DFT results

Calculations on a neutral Mg atom interacting with a neutral Rb atom in vacuum (state: lowest found, energy reference: free atoms) with scalar-relativistic ωB97M-V (remark: not checked against measurements) yield a pair interaction energy at an interatomic distance of 3 Å of 0.504 eV, a pair interaction energy at an interatomic distance of 3.25 Å of 0.223 eV and a pair interaction energy at an interatomic distance of 3.5 Å of 0.070 eV. Calculations on an isolated pair of neutral Ru and Rh atoms (lowest electronic state found, relative to the separate atoms) with scalar-relativistic PBE0 (remark: not checked against measurements) yield a pair interaction energy at an interatomic distance of 1.3 Å of 38.75 eV, a pair interaction energy at an interatomic distance of 1.4 Å of 22.03 eV, a pair interaction energy at an interatomic distance of 1.5 Å of 12.12 eV, a pair interaction energy at an interatomic distance of 1.6 Å of 6.090 eV, a pair interaction energy at an interatomic distance of 1.8 Å of 0.392 eV and a pair interaction energy at an interatomic distance of 2 Å of -1.558 eV. Calculations on an isolated pair of neutral Li and Si atoms (lowest electronic state found, relative to the separate atoms) with scalar-relativistic ωB97M-V (remark: not checked against measurements) yield a pair interaction energy at an interatomic distance of 0.25 Å of 697.2 eV, a pair interaction energy at an interatomic distance of 0.3 Å of 500.2 eV, a pair interaction energy at an interatomic distance of 0.35 Å of 370.6 eV, a pair interaction energy at an interatomic distance of 0.4 Å of 276.4 eV, a pair interaction energy at an interatomic distance of 0.45 Å of 207.0 eV and a pair interaction energy at an interatomic distance of 0.5 Å of 155.9 eV. Calculations on a neutral Kr atom interacting with a neutral Mo atom in vacuum (state: lowest found, energy reference: free atoms) with scalar-relativistic CCSD(T) (remark: not checked against measurements; less sure, as one determinant describes the pair poorly) yield a pair interaction energy at an interatomic distance of 2 Å of 4.285 eV. With scalar-relativistic ωB97M-V, we obtain for an isolated pair of neutral Sr and Ba atoms (lowest electronic state found, relative to the separate atoms) (remark: not checked against measurements) a pair interaction energy at an interatomic distance of 2.4 Å of 3.706 eV, a pair interaction energy at an interatomic distance of 2.6 Å of 2.474 eV, a pair interaction energy at an interatomic distance of 2.8 Å of 1.840 eV, a pair interaction energy at an interatomic distance of 3 Å of 1.507 eV, a pair interaction energy at an interatomic distance of 3.25 Å of 1.211 eV and a pair interaction energy at an interatomic distance of 3.5 Å of 0.811 eV. Calculations on a neutral Be atom interacting with a neutral Rb atom in vacuum (state: lowest found, energy reference: free atoms) with scalar-relativistic Hartree-Fock (remark: not checked against measurements) yield a pair interaction energy at an interatomic distance of 2.4 Å of 1.539 eV, a pair interaction energy at an interatomic distance of 2.6 Å of 1.054 eV, a pair interaction energy at an interatomic distance of 2.8 Å of 0.678 eV and a pair interaction energy at an interatomic distance of 3 Å of 0.378 eV. Calculations on an isolated pair of neutral Co and Ba atoms (lowest electronic state found, relative to the separate atoms) with scalar-relativistic MP2 (remark: not checked against measurements; less sure, as one determinant describes the pair poorly) yield a pair interaction energy at an interatomic distance of 2 Å of 1.427 eV. Calculations on an isolated pair of neutral Ge and Pt atoms (lowest electronic state found, relative to the separate atoms) with scalar-relativistic CCSD(T) (remark: not checked against measurements) yield a pair interaction energy at an interatomic distance of 0.9 Å of 314.1 eV. Calculations on a neutral Ga atom interacting with a neutral Sn atom in vacuum (state: lowest found, energy reference: free atoms) with scalar-relativistic CCSD(T) (remark: not checked against measurements) yield a pair interaction energy at an interatomic distance of 1.4 Å of 27.75 eV, a pair interaction energy at an interatomic distance of 1.5 Å of 17.84 eV, a pair interaction energy at an interatomic distance of 1.6 Å of 11.31 eV, a pair interaction energy at an interatomic distance of 1.8 Å of 3.964 eV, a pair interaction energy at an interatomic distance of 2 Å of 0.681 eV and a pair interaction energy at an interatomic distance of 2.2 Å of -1.031 eV. Calculations on a neutral Cu atom interacting with a neutral Cs atom in vacuum (state: lowest found, energy reference: free atoms) with scalar-relativistic CCSD(T) (remark: not checked against measurements) yield a pair interaction energy at an interatomic distance of 1.4 Å of 27.71 eV, a pair interaction energy at an interatomic distance of 1.5 Å of 17.99 eV, a pair interaction energy at an interatomic distance of 1.6 Å of 11.57 eV, a pair interaction energy at an interatomic distance of 1.8 Å of 4.505 eV, a pair interaction energy at an interatomic distance of 2 Å of 1.370 eV and a pair interaction energy at an interatomic distance of 2.2 Å of -0.114 eV. Calculations on an isolated pair of neutral Zn and Nb atoms (lowest electronic state found, relative to the separate atoms) with scalar-relativistic Hartree-Fock (remark: not checked against measurements) yield a pair interaction energy at an interatomic distance of 0.3 Å of 7899.7 eV, a pair interaction energy at an interatomic distance of 0.35 Å of 5319.9 eV, a pair interaction energy at an interatomic distance of 0.4 Å of 3693.8 eV, a pair interaction energy at an interatomic distance of 0.45 Å of 2631.1 eV, a pair interaction energy at an interatomic distance of 0.5 Å of 1934.8 eV and a pair interaction energy at an interatomic distance of 0.6 Å of 1053.8 eV. With scalar-relativistic MP2, we obtain for a neutral Ne atom interacting with a neutral Zn atom in vacuum (state: lowest found, energy reference: free atoms) (remark: not checked against measurements) a pair interaction energy at an interatomic distance of 1 Å of 47.97 eV, a pair interaction energy at an interatomic distance of 1.1 Å of 29.34 eV, a pair interaction energy at an interatomic distance of 1.2 Å of 18.25 eV, a pair interaction energy at an interatomic distance of 1.3 Å of 11.63 eV, a pair interaction energy at an interatomic distance of 1.4 Å of 7.618 eV and a pair interaction energy at an interatomic distance of 1.5 Å of 5.146 eV. With scalar-relativistic PBE0, we obtain for an isolated pair of neutral Sn and La atoms (lowest electronic state found, relative to the separate atoms) (remark: not checked against measurements) a pair interaction energy at an interatomic distance of 1.4 Å of 66.08 eV, a pair interaction energy at an interatomic distance of 1.5 Å of 45.81 eV, a pair interaction energy at an interatomic distance of 1.6 Å of 31.42 eV, a pair interaction energy at an interatomic distance of 1.8 Å of 13.85 eV, a pair interaction energy at an interatomic distance of 2 Å of 5.137 eV and a pair interaction energy at an interatomic distance of 2.2 Å of 0.771 eV. With scalar-relativistic CCSD(T), we obtain for a neutral Sc atom interacting with a neutral Lu atom in vacuum (state: lowest found, energy reference: free atoms) (remark: not checked against measurements) a pair interaction energy at an interatomic distance of 1.6 Å of 11.10 eV, a pair interaction energy at an interatomic distance of 1.8 Å of 4.523 eV, a pair interaction energy at an interatomic distance of 2 Å of 1.787 eV and a pair interaction energy at an interatomic distance of 2.2 Å of 0.706 eV. With scalar-relativistic r2SCAN, we obtain for an isolated pair of neutral V and Hf atoms (lowest electronic state found, relative to the separate atoms) (remark: not checked against measurements) a pair interaction energy at an interatomic distance of 0.3 Å of 9237.7 eV, a pair interaction energy at an interatomic distance of 0.35 Å of 6144.7 eV, a pair interaction energy at an interatomic distance of 0.4 Å of 4177.6 eV, a pair interaction energy at an interatomic distance of 0.45 Å of 2899.3 eV, a pair interaction energy at an interatomic distance of 0.5 Å of 2064.3 eV and a pair interaction energy at an interatomic distance of 0.6 Å of 1115.8 eV. With scalar-relativistic LDA, we obtain for a neutral Sc atom interacting with a neutral Cr atom in vacuum (state: lowest found, energy reference: free atoms) (remark: not checked against measurements) a pair interaction energy at an interatomic distance of 0.2 Å of 9526.1 eV, a pair interaction energy at an interatomic distance of 0.25 Å of 5939.6 eV, a pair interaction energy at an interatomic distance of 0.3 Å of 3846.8 eV, a pair interaction energy at an interatomic distance of 0.35 Å of 2572.7 eV, a pair interaction energy at an interatomic distance of 0.4 Å of 1786.5 eV and a pair interaction energy at an interatomic distance of 0.45 Å of 1288.4 eV. With scalar-relativistic LDA, we obtain for a neutral Be atom interacting with a neutral Mo atom in vacuum (state: lowest found, energy reference: free atoms) (remark: not checked against measurements) a pair interaction energy at an interatomic distance of 0.35 Å of 1015.9 eV, a pair interaction energy at an interatomic distance of 0.4 Å of 716.8 eV, a pair interaction energy at an interatomic distance of 0.45 Å of 517.0 eV, a pair interaction energy at an interatomic distance of 0.5 Å of 381.3 eV, a pair interaction energy at an interatomic distance of 0.6 Å of 219.8 eV and a pair interaction energy at an interatomic distance of 0.7 Å of 132.8 eV. With scalar-relativistic LDA, we obtain for a neutral F atom interacting with a neutral Al atom in vacuum (state: lowest found, energy reference: free atoms) (remark: not checked against measurements) a pair interaction energy at an interatomic distance of 0.8 Å of 73.75 eV, a pair interaction energy at an interatomic distance of 0.9 Å of 39.54 eV, a pair interaction energy at an interatomic distance of 1 Å of 18.68 eV, a pair interaction energy at an interatomic distance of 1.1 Å of 6.464 eV, a pair interaction energy at an interatomic distance of 1.2 Å of -0.540 eV and a pair interaction energy at an interatomic distance of 1.3 Å of -4.449 eV. With scalar-relativistic r2SCAN, we obtain for an isolated Te⁰–Te⁰ atom pair (state: lowest found, energy reference: free atoms) (remark: not checked against measurements) a pair interaction energy at an interatomic distance of 2.4 Å of -2.893 eV. Calculations on a neutral B atom interacting with a neutral Ba atom in vacuum (state: lowest found, energy reference: free atoms) with scalar-relativistic ωB97M-V (remark: not checked against measurements) yield a pair interaction energy at an interatomic distance of 1.6 Å of 4.971 eV, a pair interaction energy at an interatomic distance of 1.8 Å of 1.762 eV, a pair interaction energy at an interatomic distance of 2 Å of 0.141 eV and a pair interaction energy at an interatomic distance of 2.2 Å of -0.718 eV. Calculations on a neutral F atom interacting with a neutral Sc atom in vacuum (state: lowest found, energy reference: free atoms) with scalar-relativistic LDA (remark: not checked against measurements) yield a pair interaction energy at an interatomic distance of 0.9 Å of 44.97 eV, a pair interaction energy at an interatomic distance of 1 Å of 25.83 eV, a pair interaction energy at an interatomic distance of 1.1 Å of 13.34 eV, a pair interaction energy at an interatomic distance of 1.2 Å of 4.965 eV, a pair interaction energy at an interatomic distance of 1.3 Å of -0.559 eV and a pair interaction energy at an interatomic distance of 1.4 Å of -4.021 eV. With scalar-relativistic Hartree-Fock, we obtain for a neutral O atom interacting with a neutral Cl atom in vacuum (state: lowest found, energy reference: free atoms) (remark: not checked against measurements) a pair interaction energy at an interatomic distance of 0.35 Å of 911.4 eV, a pair interaction energy at an interatomic distance of 0.4 Å of 654.8 eV, a pair interaction energy at an interatomic distance of 0.45 Å of 488.4 eV, a pair interaction energy at an interatomic distance of 0.5 Å of 375.9 eV, a pair interaction energy at an interatomic distance of 0.6 Å of 228.2 eV and a pair interaction energy at an interatomic distance of 0.7 Å of 129.0 eV. Calculations on a neutral Ge atom interacting with a neutral W atom in vacuum (state: lowest found, energy reference: free atoms) with scalar-relativistic Hartree-Fock (remark: not checked against measurements) yield a pair interaction energy at an interatomic distance of 0.35 Å of 8196.2 eV, a pair interaction energy at an interatomic distance of 0.4 Å of 5553.2 eV, a pair interaction energy at an interatomic distance of 0.45 Å of 3899.9 eV, a pair interaction energy at an interatomic distance of 0.5 Å of 2806.7 eV, a pair interaction energy at an interatomic distance of 0.6 Å of 1484.5 eV and a pair interaction energy at an interatomic distance of 0.7 Å of 812.5 eV. Calculations on an isolated pair of neutral Re atoms (lowest electronic state found, relative to the separate atoms) with scalar-relativistic CCSD(T) (remark: not checked against measurements; lacks spin-orbit coupling, which matters here; less sure, as one determinant describes the pair poorly) yield a pair interaction energy at an interatomic distance of 1.2 Å of 100.6 eV. With scalar-relativistic PBE0, we obtain for a neutral Fe atom interacting with a neutral Hg atom in vacuum (state: lowest found, energy reference: free atoms) (remark: not checked against measurements) a pair interaction energy at an interatomic distance of 1.4 Å of 33.72 eV, a pair interaction energy at an interatomic distance of 1.5 Å of 22.64 eV, a pair interaction energy at an interatomic distance of 1.6 Å of 15.02 eV, a pair interaction energy at an interatomic distance of 1.8 Å of 6.449 eV, a pair interaction energy at an interatomic distance of 2 Å of 2.625 eV and a pair interaction energy at an interatomic distance of 2.2 Å of 0.996 eV. Calculations on a neutral Ga atom interacting with a neutral Ir atom in vacuum (state: lowest found, energy reference: free atoms) with scalar-relativistic CCSD(T) (remark: not checked against measurements) yield a pair interaction energy at an interatomic distance of 0.9 Å of 288.2 eV. Calculations on a neutral In atom interacting with a neutral Te atom in vacuum (state: lowest found, energy reference: free atoms) with scalar-relativistic Hartree-Fock (remark: not checked against measurements) yield a pair interaction energy at an interatomic distance of 1.4 Å of 53.44 eV, a pair interaction energy at an interatomic distance of 1.5 Å of 35.56 eV, a pair interaction energy at an interatomic distance of 1.6 Å of 23.59 eV, a pair interaction energy at an interatomic distance of 1.8 Å of 9.794 eV, a pair interaction energy at an interatomic distance of 2 Å of 3.230 eV and a pair interaction energy at an interatomic distance of 2.2 Å of 0.259 eV. With scalar-relativistic PBE0, we obtain for a neutral Ti atom interacting with a neutral Tl atom in vacuum (state: lowest found, energy reference: free atoms) (remark: not checked against measurements) a pair interaction energy at an interatomic distance of 0.3 Å of 9982.5 eV, a pair interaction energy at an interatomic distance of 0.35 Å of 6684.4 eV, a pair interaction energy at an interatomic distance of 0.4 Å of 4581.6 eV, a pair interaction energy at an interatomic distance of 0.45 Å of 3234.7 eV, a pair interaction energy at an interatomic distance of 0.5 Å of 2353.1 eV and a pair interaction energy at an interatomic distance of 0.6 Å of 1316.3 eV. With scalar-relativistic MP2, we obtain for an isolated Pt⁰–Pt⁰ atom pair (state: lowest found, energy reference: free atoms) (remark: not checked against measurements; lacks spin-orbit coupling, which matters here) a pair interaction energy at an interatomic distance of 1.2 Å of 127.1 eV, a pair interaction energy at an interatomic distance of 1.3 Å of 80.02 eV, a pair interaction energy at an interatomic distance of 1.4 Å of 48.61 eV, a pair interaction energy at an interatomic distance of 1.5 Å of 28.70 eV, a pair interaction energy at an interatomic distance of 1.6 Å of 16.27 eV and a pair interaction energy at an interatomic distance of 1.8 Å of 2.955 eV. With scalar-relativistic CCSD(T), we obtain for a neutral Cr atom interacting with a neutral Co atom in vacuum (state: lowest found, energy reference: free atoms) (remark: not checked against measurements) a pair interaction energy at an interatomic distance of 1.2 Å of 17.87 eV, a pair interaction energy at an interatomic distance of 1.3 Å of 9.969 eV and a pair interaction energy at an interatomic distance of 1.4 Å of 5.571 eV. With scalar-relativistic MP2, we obtain for a neutral C atom interacting with a neutral Au atom in vacuum (state: lowest found, energy reference: free atoms) (remark: not checked against measurements) a pair interaction energy at an interatomic distance of 0.2 Å of 7467.9 eV, a pair interaction energy at an interatomic distance of 0.25 Å of 4609.5 eV, a pair interaction energy at an interatomic distance of 0.3 Å of 3021.8 eV, a pair interaction energy at an interatomic distance of 0.35 Å of 2039.4 eV, a pair interaction energy at an interatomic distance of 0.4 Å of 1418.3 eV and a pair interaction energy at an interatomic distance of 0.45 Å of 1017.2 eV. Calculations on a neutral N atom interacting with a neutral Hf atom in vacuum (state: lowest found, energy reference: free atoms) with scalar-relativistic CCSD(T) (remark: not checked against measurements; lacks spin-orbit coupling, which matters here) yield a pair interaction energy at an interatomic distance of 1.5 Å of -3.812 eV.